HSE06 ΔSCF on r2SCAN+rVV10 geometries gives a surface O atom (bonded to Hf, and to Si of the adsorbate; accepting an H bond from O; level with the adsorbate-free surface's top heavy atom) beside the adsorbed product of the step O-H* + SiH2(NEt2)2 → O-SiH2(NEt2)* + HNEt2 on (-111)-oriented monoclinic HfO₂ after surface hydroxylation (2.3 × 10¹⁴ terminal and 2.3 × 10¹⁴ bridging OH groups/cm²) (adsorbed at an areal density of 0.76/nm²) (remark: its lab check passed, but had no case like this; the product may have lower forms) an O 1s binding energy (referenced to the vacuum level of the adsorbate-free surface, calibrated to one measured line) of 535.57 eV and an O 1s binding energy shift relative to the substrate peak of 0.37 eV.
PBEsol ΔSCF on r2SCAN+rVV10 geometries gives an O atom (in C2H6O2Sb; bonded to H and Sb; accepting an H bond from O, donating an H bond to O) of the adsorbed product of the step O-Sb(OEt)2* + H2O → O-Sb(OH)(OEt)* + EtOH (earlier: Sb(OEt)3 binds at O-H and loses OEt as EtOH) on α-cristobalite SiO2(101) with 4.9 single silanols per nm² (coverage 0.61 per nm²) (remark: its lab check passed, but had no case like this; the product may have lower forms; less sure, as electrons probably drifted into a level that the hole pulls down) an O 1s binding energy (referenced to the vacuum level of the adsorbate-free surface, calibrated to one measured line) of 537.84 eV and an O 1s binding energy shift relative to the substrate peak of -0.10 eV.
r2SCAN ΔSCF on r2SCAN+rVV10 geometries gives a surface O atom (bonded to H, and to O of the adsorbate; 0.2 Å above the adsorbate-free surface's top heavy atom) beside reacted atomic O (turned into HO2 (with OH from the slab, on Ga)) on hydroxylated (010) surface of β-Ga₂O₃ with OH densities of 5.8 nm⁻² (terminal) and 5.8 nm⁻² (bridging) (adsorbed at an areal density of 0.73/nm²) (remark: its lab check passed, but had no case like this; other products may be lower; less sure, as electrons probably drifted into a level that the hole pulls down) an O 1s binding energy (referenced to the vacuum level of the adsorbate-free surface, calibrated to one measured line) of 538.84 eV, an O 1s binding energy shift relative to the substrate peak of 3.10 eV and a relaxation contribution to the O 1s chemical shift with respect to the substrate peak of 1.14 eV.
r2SCAN ΔSCF on r2SCAN+rVV10 geometries gives a surface O atom (bonded to H and 2 Al, and to Si of the adsorbate; level with the adsorbate-free surface's top heavy atom) beside the adsorbed product of the step O-H* + O-SiCl3* → (O)2SiCl2* + HCl (earlier: SiCl4 binds at O-H and loses Cl as HCl) on hydroxylated α-Al2O3(0001), with 15.3 bridging OH per nm² (coverage 0.73 per nm²) (remark: its lab check passed, but had no case like this; the product may have lower forms) an O 1s binding energy (referenced to the vacuum level of the adsorbate-free surface, calibrated to one measured line) of 536.62 eV, an O 1s binding energy shift relative to the substrate peak of 2.38 eV, an initial-state term of ΔEB(O 1s) relative to the substrate line of 1.95 eV and a relaxation contribution to the O 1s chemical shift with respect to the substrate peak of 0.43 eV.
r2SCAN ΔSCF on r2SCAN+rVV10 geometries predicts that a surface O atom (bonded to Zn, and to Si of the adsorbate; accepting 2 H bonds from O; 0.1 Å above the adsorbate-free surface's top heavy atom) beside the adsorbed product of the step O-H* + SiH2Cl2 → O-SiH2Cl* + HCl on hydroxylated ZnO(10-10) surface of wurtzite with 3.0 terminal OH, 3.0 bridging OH and 3.0 H₂O molecules per nm² (adsorbed at an areal density of 0.75/nm²) (remark: its lab check passed, but had no case like this; the product may have lower forms) has an O 1s binding energy (referenced to the vacuum level of the adsorbate-free surface, calibrated to one measured line) of 535.73 eV, an O 1s binding energy shift relative to the substrate peak of 0.78 eV, an initial-state term of ΔEB(O 1s) relative to the substrate line of -0.18 eV and a relaxation contribution to the O 1s chemical shift with respect to the substrate peak of 0.96 eV.
r2SCAN ΔSCF on r2SCAN+rVV10 geometries predicts that a surface O atom (bonded to 2 Ti, and to Hf of the adsorbate; 0.9 Å below the adsorbate-free surface's top heavy atom) beside intact adsorbed HfI4 on hydroxylated anatase TiO₂(001) surface (4.7 terminal OH/nm²) (adsorbed at an areal density of 0.78/nm²) (remark: its lab check passed, but had no case like this; the real surface's full reconstruction is left out) has an O 1s binding energy (referenced to the vacuum level of the adsorbate-free surface, calibrated to one measured line) of 535.88 eV, an O 1s binding energy shift relative to the substrate peak of 0.23 eV, an initial-state term of ΔEB(O 1s) relative to the substrate line of 0.16 eV and a relaxation contribution to the O 1s chemical shift with respect to the substrate peak of 0.07 eV.